* (11-20)-oriented Co2Mn2SiGe surface [P-6m2], 4.0 Å film: SevenNet-0 (machine-learned potential) specific surface energy 1.7 J/m2
* ordered Ba0.8Ca0.2Te, (11-20) surface slab, about 10 Å thick ({110} on the underlying cubic axes), with Pb for the outermost Ba: HISS VBM depth below vacuum 5.7 eV
* CuNiSr2 [P63/mmc]: PBEsol formation enthalpy 0.0 eV per atom
* Co6AlGe [P4/mmm], neutral Al-on-Ge antisite, 32-atom cell, from the pure elements: r2SCAN formation energy E_f -0.8 eV
* (0001)-oriented AlAu surface [P63/mcm], 7.1 Å film: r2SCAN+SOC (remark: doubtful) electronic density of states near the Fermi level (within about 0.2 eV) 0.394 states/eV per atom
* Co4Fe, (0001) surface slab, about 8 Å thick ({111} on the underlying cubic axes): LDA (VWN) electronic density of states near the Fermi level (within about 0.2 eV) 1.162 states/eV per atom, spin polarisation in the vicinity of the Fermi level -71.37 %, maximum local spin moment 2.555 μ_B
* Y9ZnGa2 [Cmmm]: r2SCAN bulk modulus K 48 GPa
* (1 0 0)-oriented Zn3BeSe4 surface [I-42m], 5.5 Å film: HSEsol calculated electronic band gap 1.5 eV
* InCu4Pd7 [P-1]: WC electronic density of states near the Fermi level (within about 0.4 eV) 0.601 states/eV per atom
* (0 0 1)-oriented Pb2UTeO8 surface [P21/c], 4.0 Å film: LDA+U conduction band minimum below the vacuum level 3.6 eV
* (1 1 0)-oriented ordered PbS0.6Se0.4 surface [C2/m], 8.0 Å film: PET-OMat-S (machine-learned potential) specific surface energy 0.3 J/m2
* BaAgZn2 [R3m], neutral Zn vacancy (site 1 of 2), 32-atom cell, from the pure elements: PBEsol formation energy E_f 1.0 eV
* ZrMoSi [Pnma]: mBEEF electronic density of states near the Fermi level (within about 0.4 eV) 0.437 states/eV per atom
* (10-11)-oriented RhIr4 surface [R-3m], 7.0 Å film: r2SCAN+SOC work function φ 5.2 eV
* PdTiTe4 [P-3m1], neutral titanium-on-palladium antisite defect (TiPd), 24-atom cell: r2SCAN+rVV10 mean outward relaxation of the nearest neighbours around the defect 0.069 Å, maximum host-atom displacement 0.241 Å
* Ga2Sc5Si [Fmmm]: HSE06 electronic density of states near the Fermi level (within about 0.4 eV) 0.692 states/eV per atom